First-principles data

hybrid DFT (HSE06) predicts that the (Li_Zn–Va_In) defect complex in InGaZnO4 in P2/m (with its cations ordered, on the In site with 6 O neighbours at a mean 2.19 Å, net spin 2 μB at charge 0 and 1 μB at charge -1) (remark: the same atoms are lower as another defect; from an extrapolated curve; such barriers missed their lab check, and real ones can be far lower) has a Marcus barrier for conduction-band electron capture by the 0 charge state of 0.17 eV, a hole capture barrier Eb (classical, CCD, initial charge state q = -1) of 0.00 eV and a Marcus hole-capture barrier, q = -1 of 0.00 eV.

HISS predicts that the point defect Pt_i in alpha-quartz SiO2 (net spin 1 μB at charge +1 and 0 μB at charge 0) (remark: such barriers missed their lab check, and real ones can be far lower) has a Marcus barrier for conduction-band electron capture by the +1 charge state of 1.00 eV, a hole capture barrier Eb (classical, CCD, initial charge state q = 0) of 2.31 eV and a Marcus hole-capture barrier, q = 0 of 1.17 eV.

DFT (r2SCAN) gives the point defect B_i in m-HfO2 (net spin 1 μB at charge -2 and 0 μB at charge -3, in a metastable form at charge -2) (remark: one charge is never the lowest (negative U); the host also self-traps holes; such barriers missed their lab check, and real ones can be far lower) a Marcus hole-capture barrier, q = -3 of 2.43 eV.

DFT (r2SCAN) predicts that interstitial H in zinc-blende SiGe in F-43m (an ordered alloy, net spin 0 μB at charge +1 and 1 μB at charge 0, in a metastable form at charge 0) (remark: one charge is never the lowest (negative U); such barriers missed their lab check, and real ones can be far lower) has a Marcus barrier for conduction-band electron capture by the +1 charge state of 0.13 eV, a hole capture barrier Eb (classical, CCD, initial charge state q = 0) of 1.14 eV and a Marcus hole-capture barrier, q = 0 of 1.37 eV.

DFT (r2SCAN) predicts that the (C_Si–Va_Si) defect complex in Si (net spin 0 μB at charge 0 and 1 μB at charge -1) (remark: the spin is unsure; may be a broken-symmetry spin state; other motions may carry the capture; such barriers missed their lab check, and real ones can be far lower) has a Marcus barrier for conduction-band electron capture by the 0 charge state of 0.24 eV.

hybrid DFT (HSE06) gives the point defect Ta_Si in 4H-SiC (on the quasi-cubic site of Si, net spin 0 μB at charge +1 and 1 μB at charge 0) (remark: such barriers missed their lab check, and real ones can be far lower) a Marcus barrier for conduction-band electron capture by the +1 charge state of 0.05 eV.

DFT (r2SCAN) predicts that the point defect Pd_Si in beta-Si3N4 in P63/m (net spin 1 μB at charge +1 and 2 μB at charge 0) (remark: the spin is unsure; from an extrapolated curve; such barriers missed their lab check, and real ones can be far lower) has a Marcus hole-capture barrier, q = 0 of 0.09 eV.

HISS predicts that the point defect O_i in bixbyite In2O3 in Ia-3 (net spin 0 μB at charge +2 and 1 μB at charge +1, in a metastable form at charge +2) (remark: a lower electronic state was found; one vibration describes it poorly; the host also self-traps holes; from an extrapolated curve; such barriers missed their lab check, and real ones can be far lower) has a Marcus hole-capture barrier, q = +1 of 0.45 eV.

HISS predicts that the point defect Mg_Ga in β-Ga2O3 in C2/m (on the Ga site with 6 O neighbours at a mean 2.00 Å, net spin 2 μB at charge +1 and 1 μB at charge 0, in a metastable form at charge 0) (remark: the carrier changes its orbital on the way; such barriers missed their lab check, and real ones can be far lower) has a Marcus barrier for conduction-band electron capture by the +1 charge state of 1.77 eV.

hybrid DFT (HSE06) predicts that gallium-site technetium in wurtzite GaN in No. 186 (total magnetization (μB): 2 for q = +2, 1 for q = +1) (remark: such barriers missed their lab check, and real ones can be far lower) has a Marcus barrier for conduction-band electron capture by the +2 charge state of 0.65 eV, a hole capture barrier Eb (classical, CCD, initial charge state q = +1) of 0.46 eV and a Marcus hole-capture barrier, q = +1 of 0.45 eV.

DFT (r2SCAN) predicts that the point defect Hf_C in C in Fd-3m (net spin 1 μB at charge +1 and 0 μB at charge 0) (remark: the carrier changes its orbital on the way; such barriers missed their lab check, and real ones can be far lower) has a Marcus hole-capture barrier, q = 0 of 0.01 eV.

DFT (r2SCAN) predicts that the point defect Pt_Hf in ordered Hf0.5Zr0.5O2 in Pc (net spin 1 μB at charge -5 and 0 μB at charge -6) (remark: it has rearranged away from the named sites; one charge is never the lowest (negative U); an unsure charge correction; the host also self-traps holes; such barriers missed their lab check, and real ones can be far lower) has a Marcus hole-capture barrier, q = -6 of 1.41 eV.

DD-r²SCAN predicts that Zn on La's site in hexagonal La2O3 in P-3m1 (net spin 1 μB at charge -2 and 0 μB at charge -3) (remark: one charge is never the lowest (negative U); the host also self-traps holes; such barriers missed their lab check, and real ones can be far lower) has a Marcus hole-capture barrier, q = -3 of 2.12 eV.

DD-r²SCAN gives Ru on Al's site in α-Al2O3 in R-3c (net spin 0 μB at charge -1 and 1 μB at charge -2) (remark: one charge is never the lowest (negative U); the carrier changes its orbital on the way; such barriers missed their lab check, and real ones can be far lower) a Marcus barrier for conduction-band electron capture by the -1 charge state of 0.03 eV.